Computed values

- bare CoSi2(111), ending in a Si-Co-Si trilayer, Cl atom (bonded to Ti; Cl-Ti 2.24 Å) of intact adsorbed TiCl4, coverage 0.91 per nm²: r²SCAN ΔSCF on r²SCAN+rVV10 geometries (remark: not checked against measurements; at best metastable, as a reacted form is lower) core-level Cl 2p3/2 binding-energy shift (relative to Cl bonded to Ti in gaseous TiCl4, after adding the adsorbate-free surface's work function) -2.88 eV, initial-state part of the Cl 2p3/2 shift (relative to Cl bonded to Ti in gaseous TiCl4, after adding the adsorbate-free surface's work function) -0.69 eV, final-state (screening) part of the Cl 2p3/2 shift (relative to Cl bonded to Ti in gaseous TiCl4, after adding the adsorbate-free surface's work function) -2.19 eV
- a-HfO2 functionalized with OH at 6.7 groups/nm², Cl atom (bonded to Mo; accepting an H bond from O) of intact adsorbed MoO2Cl2, θ = 0.84 nm⁻²: HSE06 ΔSCF on r²SCAN+rVV10 geometries (remark: not checked against measurements; one small patch, and a learned potential made the glass) core-level Cl 2p3/2 binding-energy shift (relative to Cl bonded to Mo in gaseous MoO2Cl2) -3.37 eV
- bare NiSi(010), in the setting Pnma, whose b is the shortest axis, Cl atom (bonded to Mo, and to Ni of the surface) of intact adsorbed MoOCl4, coverage 0.89 per nm²: RPBE ΔSCF on r²SCAN+rVV10 geometries (remark: not checked against measurements; the thin slab distorts; the surface is metastable, as it has a lower form; at best metastable, as a reacted form is lower) core-level Cl 2p3/2 binding-energy shift (relative to Cl bonded to Mo in gaseous MoOCl4, after adding the adsorbate-free surface's work function) -2.78 eV
- bare bixbyite Y2O3(111), Cl atom (in ClMoO2; bonded to Mo, and to Y of the surface) of reacted MoO2Cl2 (split into ClMoO2 (on O and Y) and Cl (on Y)), coverage 0.52 per nm²: HSE06 ΔSCF on r²SCAN+rVV10 geometries (remark: not checked against measurements; other products may be lower) core-level Cl 2p3/2 binding-energy shift (relative to Cl bonded to Mo in gaseous MoO2Cl2) -3.18 eV
- a-Si3N4 surface at coverages of 4.3 nm⁻² for NH2 and 4.3 nm⁻² for NH, Cl atom (bonded to Zr; one of 4 alike) of intact adsorbed ZrCl4, θ = 0.86 nm⁻²: r²SCAN ΔSCF on r²SCAN+rVV10 geometries (remark: not checked against measurements; one small patch, and a learned potential made the glass; the surface is metastable, as it has a lower form) core-level Cl 2p3/2 binding-energy shift (relative to Cl bonded to Zr in gaseous ZrCl4) -3.70 eV, initial-state part of the Cl 2p3/2 shift (relative to Cl bonded to Zr in gaseous ZrCl4) -2.50 eV, final-state (screening) part of the Cl 2p3/2 shift (relative to Cl bonded to Zr in gaseous ZrCl4) -1.20 eV
- bare Ru(0001), Cl atom (in Cl4W; bonded to W) of the adsorbed product of the step WCl5 → WCl4* + Cl*, coverage 0.99 per nm²: r²SCAN ΔSCF on r²SCAN+rVV10 geometries (remark: not checked against measurements; the product may have lower forms) core-level Cl 2p3/2 binding-energy shift (relative to Cl bonded to H in gaseous HCl, after adding the adsorbate-free surface's work function) -4.21 eV, initial-state part of the Cl 2p3/2 shift (relative to Cl bonded to H in gaseous HCl, after adding the adsorbate-free surface's work function) -0.12 eV, final-state (screening) part of the Cl 2p3/2 shift (relative to Cl bonded to H in gaseous HCl, after adding the adsorbate-free surface's work function) -4.09 eV
- α-cristobalite SiO2(101) surface with 4.9 single silanol groups per nm², Cl atom (bonded to Nb; Cl-Nb 2.36 Å; one of 4 alike) of intact adsorbed NbCl5, θ = 0.61 nm⁻²: PBEsol ΔSCF on r²SCAN+rVV10 geometries (remark: not checked against measurements) core-level Cl 2p3/2 binding-energy shift (relative to Cl bonded to Nb in gaseous NbCl5, 2.27 Å from its heavy neighbour) -1.44 eV
- pristine p(2×2)-reconstructed Ge(100) with buckled dimers, Cl atom (bonded to Ge of the surface) of the adsorbed product of the step HfCl4 → HfCl3* + Cl*, θ = 0.78 nm⁻²: HSE06 ΔSCF on r²SCAN+rVV10 geometries (remark: not checked against measurements; the product may have lower forms) core-level Cl 2p3/2 binding-energy shift (relative to Cl bonded to Hf in gaseous HfCl4) -3.27 eV
- bare W(110), Cl atom (bonded to Hf, and to W of the surface; one of 3 alike) of intact adsorbed HfCl4, coverage 0.88 per nm²: PBEsol ΔSCF on r²SCAN+rVV10 geometries (remark: not checked against measurements) core-level Cl 2p3/2 binding-energy shift (relative to Cl bonded to Hf in gaseous HfCl4, after adding the adsorbate-free surface's work function) -2.44 eV
- bare a-InGaZnO4, Cl atom (bonded to 2 Zn of the surface) of reacted HCl (split into Cl (on Zn) and H (on O)), θ = 0.86 nm⁻²: r²SCAN ΔSCF on r²SCAN+rVV10 geometries (remark: not checked against measurements; one small patch, and a learned potential made the glass; other products may be lower) core-level Cl 2p3/2 binding-energy shift (relative to Cl bonded to H in gaseous HCl) -2.83 eV, initial-state part of the Cl 2p3/2 shift (relative to Cl bonded to H in gaseous HCl) -0.18 eV, final-state (screening) part of the Cl 2p3/2 shift (relative to Cl bonded to H in gaseous HCl) -2.65 eV
- bare (110)-oriented molybdenum surface, Cl atom (in Cl3W; bonded to W, and to 2 Mo of the surface; Cl-W 2.44 Å, Cl-surface Mo 2.60 to 2.65 Å) of the adsorbed product of the step WCl4* → WCl3* + Cl* (earlier: WCl5 dissociates at its bond to Cl), θ = 0.89 nm⁻²: PBEsol ΔSCF on r²SCAN+rVV10 geometries (remark: not checked against measurements; the product may have lower forms) core-level Cl 2p3/2 binding-energy shift (relative to Cl bonded to H in gaseous HCl, after adding the adsorbate-free surface's work function) -2.90 eV
- hydroxylated α-Al2O3(0001), with 15.3 bridging OH per nm², Cl atom (in Cl2Zr; bonded to Zr) of the adsorbed product of the step O-H* + O-ZrCl3* → (O)2ZrCl2* + HCl (earlier: ZrCl4 binds at O-H and loses Cl as HCl), coverage 0.73 per nm²: PBEsol ΔSCF on r²SCAN+rVV10 geometries (remark: not checked against measurements; the product may have lower forms) core-level Cl 2p3/2 binding-energy shift (relative to Cl bonded to Zr in gaseous ZrCl4) -3.73 eV
- bare (111)-oriented copper surface, Cl atom (in CH3Cl2Si; bonded to Si) of reacted SiMeCl3 (split into CH3Cl2Si (on Cu) and Cl (on Cu)), θ = 1.14 nm⁻²: r²SCAN ΔSCF on r²SCAN+rVV10 geometries (remark: not checked against measurements; other products may be lower) core-level Cl 2p3/2 binding-energy shift (relative to Cl bonded to Si in gaseous SiMeCl3, after adding the adsorbate-free surface's work function) -2.53 eV, initial-state part of the Cl 2p3/2 shift (relative to Cl bonded to Si in gaseous SiMeCl3, after adding the adsorbate-free surface's work function) -0.08 eV, final-state (screening) part of the Cl 2p3/2 shift (relative to Cl bonded to Si in gaseous SiMeCl3, after adding the adsorbate-free surface's work function) -2.45 eV
- bare Co(0001), Cl atom (bonded to 3 Co of the surface) of the adsorbed product of the step MoOCl4 → MoOCl3* + Cl*, coverage 1.19 per nm²: r²SCAN ΔSCF on r²SCAN+rVV10 geometries (remark: not checked against measurements; the product may have lower forms) core-level Cl 2p3/2 binding-energy shift (relative to Cl bonded to Mo in gaseous MoOCl4, after adding the adsorbate-free surface's work function) -2.19 eV, initial-state part of the Cl 2p3/2 shift (relative to Cl bonded to Mo in gaseous MoOCl4, after adding the adsorbate-free surface's work function) 0.19 eV, final-state (screening) part of the Cl 2p3/2 shift (relative to Cl bonded to Mo in gaseous MoOCl4, after adding the adsorbate-free surface's work function) -2.38 eV
- Ir(111), with a quarter layer of O in fcc hollows (2×2), Cl atom (bonded to W; Cl-W 2.26 Å; one of 2 alike) of intact adsorbed WCl5, coverage 0.98 per nm²: PBEsol ΔSCF on r²SCAN+rVV10 geometries (remark: not checked against measurements; a bond of the surface opens) core-level Cl 2p3/2 binding-energy shift (relative to Cl bonded to H in gaseous HCl, after adding the adsorbate-free surface's work function) -3.48 eV
- clean RuAl(110) slab, Cl atom (bonded to Al, and to Ru of the surface) of intact adsorbed AlMe2Cl, θ = 1.00 nm⁻²: r²SCAN ΔSCF on r²SCAN+rVV10 geometries (remark: not checked against measurements; at best metastable, as a reacted form is lower) core-level Cl 2p3/2 binding-energy shift (relative to Cl bonded to Al in gaseous AlMe2Cl, after adding the adsorbate-free surface's work function) -1.88 eV, initial-state part of the Cl 2p3/2 shift (relative to Cl bonded to Al in gaseous AlMe2Cl, after adding the adsorbate-free surface's work function) 0.94 eV, final-state (screening) part of the Cl 2p3/2 shift (relative to Cl bonded to Al in gaseous AlMe2Cl, after adding the adsorbate-free surface's work function) -2.82 eV